With TASK, we obtain for Co_Zn (site 1 of 2) in monoclinic ZnAs2 (substituted fraction x = 1/8) a total magnetic moment per cell of 3 μ_B and a largest local spin magnetic moment μ_spin of 2.280 μ_B. Calculations on P_S (2-fold site) in PdGeS2Se (space group C2/m) (substituted fraction x = 1/12) with r²SCAN yield a total magnetic moment per cell of 1 μ_B and a largest local spin magnetic moment μ_spin of 0.453 μ_B. Calculations on a neutral Mg vacancy in RbMgBi (space group P4/nmm) (24-atom cell) with DD-PBE0 (remark: doubtful) yield a total magnetic moment per cell of 0.500 μ_B and a largest local spin magnetic moment μ_spin of 0.066 μ_B. Calculations on Cl substituting for N in Co4N (space group Pm-3m) (1 in 8) with GGA-PBEsol (remark: doubtful) yield a total magnetic moment per cell of 49.44 μ_B. With SOGGA11, we obtain for Rh_Sn in SnS2 (space group I41/amd) (substituted fraction x = 1/8) a total magnetic moment per cell of 0.999 μ_B and a largest local spin magnetic moment μ_spin of 0.296 μ_B. Calculations on neutral v_O (site 2 of 3) in FeSO4 (space group Pmn21) (24-atom host supercell) with r²SCAN (remark: not the ground state) yield a total magnetic moment per cell of 16 μ_B and a largest local spin magnetic moment μ_spin of 3.584 μ_B. With r²SCAN+rVV10, we obtain for neutral Va_P in CrVP2O8F2 (space group P-1) (28-atom host supercell) a total magnetic moment per cell of 1 μ_B and a largest local spin magnetic moment μ_spin of 1.002 μ_B. With r²SCAN+rVV10, we obtain for Fe_Mn in MnSnF6 (space group P-1) (substituted fraction x = 1/4) (remark: doubtful: it relaxed to a cell whose proportions differ from the given one's by over 8%) a total magnetic moment per cell of 1 μ_B and a largest local spin magnetic moment μ_spin of 4.416 μ_B. Calculations on Ga_Si in Cu2SiO3 (space group Cmc21) (substituted fraction x = 1/6) with r²SCAN yield a total magnetic moment per cell of 1 μ_B and a largest local spin magnetic moment μ_spin of 0.110 μ_B. With GGA-PBEsol, we obtain for Bi substituting for Sn in Cu2ZnSnS4 (space group I-4) (1 in 5) (remark: doubtful) a total magnetic moment per cell of 0.444 μ_B and a largest local spin magnetic moment μ_spin of 0.032 μ_B. With HISS, we obtain for Bi_S (site 2 of 6) in Hg2Zn5S6Te (space group R3m) (substituted fraction x = 1/18) (remark: doubtful) a total magnetic moment per cell of 0.500 μ_B and a largest local spin magnetic moment μ_spin of 0.087 μ_B. Calculations on neutral v_I (site 1 of 2) in a sheet of ZrI2 (36-atom host supercell) with r²SCAN yield a total magnetic moment per cell of 1 μ_B and a largest local spin magnetic moment μ_spin of 0.448 μ_B. Calculations on a neutral Ga vacancy (site 2 of 5) in Ga5Al3P5As3 (space group P1) (32-atom cell) with r²SCAN (remark: doubtful: the moment doesn't fit the electron count, so bands are partly filled on this k-mesh) yield a total magnetic moment per cell of 0.774 μ_B and a largest local spin magnetic moment μ_spin of 0.124 μ_B. With HSE, we obtain for neutral v_Sc (site 1 of 2) in YSc7N8 (space group Fm-3m) (32-atom host supercell) (remark: doubtful: the run may have ended in a false, metastable or unconverged electronic or spin state) a total magnetic moment per cell of 0.500 μ_B and a largest local spin magnetic moment μ_spin of 0.111 μ_B. With GGA-PBEsol, we obtain for N substituting for O (next to 2 Ni) in Y2Ni2O7 (space group Fd-3m) (1 in 28) (remark: doubtful: the cell isn't fully relaxed) a total magnetic moment per cell of 1 μ_B and a largest local spin magnetic moment μ_spin of 0.576 μ_B. With GGA-PBEsol, we obtain for Y_Ru in SrRu2O6 (space group P-31m) (Y doping level: 16.7%) (remark: doubtful: the moment doesn't fit the electron count, so bands are partly filled on this k-mesh) a total magnetic moment per cell of 1.301 μ_B and a largest local spin magnetic moment μ_spin of 0.746 μ_B.